PET-OMat-S (machine-learned potential) gives the (11-20) surface of CoNiSn4 [R-3m] (6.5 Å film) a specific surface energy of 0.71 J m-2.
MACE-MPA-0 (machine-learned potential) gives the (11-20) surface of MgCd4S5 [R3m] (6.2 Å film) a specific surface energy of 0.42 J m-2.
DFT-HSE06 gives the (100) surface of TiTa2Ge2 [P4/mbm] (6.7 Å film) (remark: doubtful: it includes the strain energy of another functional's geometry) a specific surface energy of 2.69 J m-2.
DFT-PBEsol gives the (110) surface plane of Hf-Pd-In compound HfPd$_2$In [#123] (9.5 Å thick layer) a specific surface energy of 1.24 J m-2.
MACE-MPA-0 (machine-learned potential) predicts that the (11$\bar{2}$0) surface plane of silver nickel sulfide AgNiS$_2$ [#194] (5.0 Å thick layer) has a specific surface energy of 0.42 J m-2.
SevenNet-l3i5 (machine-learned potential) predicts that the (010) surface plane of Ti-Ir compound TiIr [#63] (12.2 Å thick layer) has a specific surface energy of 1.48 J m-2.
r²SCAN+rVV10 predicts that Sr$_2$MnO$_3$F (100) [#129] (7.6 Å thick layer) (remark: not the ground state; doubtful: it includes the strain energy of another functional's geometry) has a specific surface energy of 0.92 J m-2.
r²SCAN+SOC predicts that the (110) surface of B2 VRu [Pm-3m] (16.8 Å film) has a specific surface energy of 2.44 J m-2.
PET-OMat-S (machine-learned potential) gives InGeTe$_2$ (11$\bar{2}$0) [#166] (4.3 Å thick layer) a specific surface energy of 0.15 J m-2.
r²SCAN+D3(BJ)-ATM gives the (11-20) surface of BeZn4S5 [R3m] (5.6 Å film) (remark: doubtful: it includes the strain energy of another functional's geometry) a specific surface energy of 0.67 J m-2.
DFT-PBEsol predicts that the (100) surface plane of vanadium tantalum carbide VTaC$_2$ [#12] (19.4 Å thick layer) has a specific surface energy of 1.63 J m-2.
DFT-PBEsol predicts that Mg$_2$Zn$_2$S$_3$Te (010) [#8] (6.0 Å thick layer) has a specific surface energy of 0.45 J m-2.
SG4 predicts that the (010) surface plane of Mg-Y-Ir-Zn compound MgY$_3$Ir$_3$Zn$_2$ [#38] (12.2 Å thick layer) (remark: doubtful: it includes the strain energy of another functional's geometry) has a specific surface energy of 1.59 J m-2.
SevenNet-l3i5 (machine-learned potential) predicts that hcp erbium (10$\bar{1}$0) (6.1 Å thick layer) has a specific surface energy of 0.68 J m-2.
DFT-r2SCAN predicts that the (100) surface of Ba3Al2Sn2 [Immm] (6.9 Å film) has a specific surface energy of 0.75 J m-2.
PET-MAD-S 1.6 (machine-learned potential) predicts that the (10-10) surface of ZnPbF6 [R-3] (7.6 Å film) has a specific surface energy of 0.72 J m-2.
PET-OMAD-S (machine-learned potential) gives α-diniobium carbide (010) [#62] (6.1 Å thick layer) a specific surface energy of 3.13 J m-2.
DFT-PBEsol predicts that the (101) surface plane of Hf-Zn-Ga compound Hf$_4$ZnGa [#124] (8.1 Å thick layer) has a specific surface energy of 1.95 J m-2.
DFT-HSE06 gives Ti$_4$GeC$_2$Bi (11$\bar{2}$0) [#187] (6.3 Å thick layer) (remark: doubtful: it includes the strain energy of another functional's geometry) a specific surface energy of 1.85 J m-2.
PET-OMat-S (machine-learned potential) gives double perovskite Ca$_2$FeOsO$_6$ (010) [#14] (5.5 Å thick layer) a specific surface energy of 1.12 J m-2.
PET-OMAD-S (machine-learned potential) gives the (010) surface of La6NSe3S2 [C2/m] (18.4 Å film) a specific surface energy of 0.73 J m-2.
DFT-PBEsol predicts that AlB2-type hafnium diboride (10$\bar{1}$1) (19.2 Å thick layer) has a specific surface energy of 3.28 J m-2.
DFT-HSE06 gives the (100) surface of LuFe4Ge2 [P42/mnm] (3.5 Å film) (remark: doubtful: it includes the strain energy of another functional's geometry) a specific surface energy of 1.61 J m-2.
DFT-r2SCAN gives the (100) surface plane of Sr-Co-Ga compound SrCo$_2$Ga$_2$ [#139] (6.2 Å thick layer) a specific surface energy of 1.08 J m-2.
DFT-PBEsol predicts that the (100) surface plane of Mg-La-Pd-Zn compound MgLaPd$_2$Zn [#119] (4.0 Å thick layer) has a specific surface energy of 1.14 J m-2.
DFT (LDA) predicts that Ba$_2$SeH$_2$ (10$\bar{1}$1) [#164] (10.4 Å thick layer) (remark: doubtful: it includes the strain energy of another functional's geometry) has a specific surface energy of 0.73 J m-2.
r²SCAN+SOC predicts that the (100) surface of LaNb2Al4 [I4/mmm] (14.0 Å film) has a specific surface energy of 1.60 J m-2.
MACE-MPA-0 (machine-learned potential) gives the (110) surface plane of Mg-Y-Au compound MgY$_2$Au [#123] (7.8 Å thick layer) a specific surface energy of 0.82 J m-2.
MACE-MPA-0 (machine-learned potential) gives the (110) surface plane of Zr-Mn-Rh compound Zr$_4$MnRh$_3$ [#123] (11.4 Å thick layer) a specific surface energy of 1.55 J m-2.
DFT-PBEsol gives Al$_2$BP$_3$ (100) [#44] (5.4 Å thick layer) a specific surface energy of 1.08 J m-2.
DFT-HSE06 predicts that the (110) surface plane of yttrium aluminum carbide YAlC [#63] (16.2 Å thick layer) (remark: doubtful: it includes the strain energy of another functional's geometry) has a specific surface energy of 2.25 J m-2.
DFT-r2SCAN predicts that the (11-20) surface of NiAgCu2 [R3m] (5.3 Å film) has a specific surface energy of 1.51 J m-2.